DFT results

ZnTe was studied in LDA, where its birefringence (extraordinary less ordinary index) equals 0.000.

Within PBEsol, ScBiAl2O6 (R3) is found to have a birefringence (extraordinary less ordinary index) of -0.016.

RaMgPH (P3m1) (+1% biaxial strain in the (0001) plane, other dimensions held) was studied in r2SCAN (remark: doubtful: two programs disagree under PBEsol), where its birefringence (extraordinary less ordinary index) equals -0.083.

Within r2SCAN, MgWO4 (I41/a) (remark: doubtful: two programs disagree under PBEsol) is found to have a birefringence (extraordinary less ordinary index) of 0.009.

Within PBEsol, Mg4TeSe3 (Pm-3m) is found to have a birefringence (extraordinary less ordinary index) of 0.000.

Within r2SCAN, NaAgTiF6 (P312) (remark: doubtful: two programs disagree under PBEsol) is found to have a birefringence (extraordinary less ordinary index) of -0.096.

Ra2LaSbO6 (R-3) was studied in r2SCAN, where its birefringence (extraordinary less ordinary index) equals 0.000.

Within PBEsol, MgZn2F6 (P-31m) (at a pressure of 12 GPa) (remark: doubtful: two programs disagree under PBEsol) is found to have a birefringence (extraordinary less ordinary index) of -0.046.

SnPbHf2O6 (R3m) was studied in r2SCAN (remark: doubtful: two programs disagree under PBEsol), where its birefringence (extraordinary less ordinary index) equals -0.065.

Within r2SCAN, YTeF (P63mc) (on the lattice of YSeF) (remark: doubtful: two programs disagree under PBEsol) is found to have a birefringence (extraordinary less ordinary index) of 0.104.

CaV2PdO8 (P-3) was studied in r2SCAN (remark: doubtful: two programs disagree under PBEsol), where its birefringence (extraordinary less ordinary index) equals -0.253.

TaNO (I41md) (+1.5% biaxial strain in the (001) plane, other dimensions held) was studied in PBEsol (remark: doubtful: two programs disagree under PBEsol), where its birefringence (extraordinary less ordinary index) equals -0.114.

Within PBEsol, Mg4ZnO5 (I4/mmm) is found to have a birefringence (extraordinary less ordinary index) of -0.024.

Within r2SCAN, Mg3NbSbO8 (R3m) (remark: doubtful: two programs disagree under PBEsol) is found to have a birefringence (extraordinary less ordinary index) of 0.044.

Within SOGGA11, HfTi3Rh4As4 (P-43m) is found to have a birefringence (extraordinary less ordinary index) of 0.000.

Au3As (Pm-3m) was studied in r2SCAN+D3(BJ), where its birefringence (extraordinary less ordinary index) equals 0.000.